DFT results

Y3RhGa3Sn2 in P-62m, (10-10) surface, 18.6 Å film by GGA-PBEsol → work function 3.52 eV
La2W2O9 in P-1, Ge substituting for W (5-fold site), 1 in 4 by DSH (remark: doubtful) → calculated maximum gap around the Fermi energy 3.392 eV
rhombohedral CaLa2O6Zr in R-3, (11-20) facet, 6.0 Å film by HISS+SOC → calculated VBM–CBM gap 5.17 eV
orthorhombic Al2Ni3 in Fdd2, (100) facet, 6.3 Å film by HSE → D(E) averaged from about 0.2 eV below to about 0.2 eV above EF 0.395 states/eV per atom
tetragonal AuCaCuGe2 in I-4m2 by GGA-PBEsol → wavenumber of the lowest-lying optical phonon at the Brillouin zone centre (negative if imaginary) 27.11 1/cm
triclinic Mg5Se5SrTe in P1 by r²SCAN → V/N 23.2 Å3/atom
monoclinic CuIn3 in P21/m, (010) facet, 7.9 Å film by r²SCAN → work function 3.93 eV
trigonal B2BaBe2F2O6Zn in P-3 by SevenNet-0 (machine-learned potential) → ΔEf -2.74 eV per atom
trigonal Ba3Fe2InO9 in P-3m1, Zn_Fe center, 1 in 4 by r²SCAN → cell length a 5.674 angstrom, c 7.033 angstrom, average nearest-neighbor distance at the 6-coordinate dopant site 2.081 angstrom, volume change per atom 1.389 %
monoclinic At2Mn in C2/m, neutral Li_i center, 36-atom cell by optB88-vdW (remark: doubtful) → total magnetization of the cell 0.007 Bohr magnetons, maximum atom-resolved spin moment 4.236 Bohr magnetons
rhombohedral Al2BiO6Ti in R3, neutral V_O center (site 2 of 2), 40-atom cell, from the pure elements by MACE-MPA-0 (machine-learned potential) → formation energy 5.76 eV
tetragonal Co4Ga3Zn in P4/mmm, neutral V_Zn center, 32-atom cell by HSE (remark: doubtful: the average over energy may be far from the value at the Fermi level itself, and can even change the other way) → D(E) averaged from about 0.4 eV below to about 0.4 eV above EF 0.252 states/eV per atom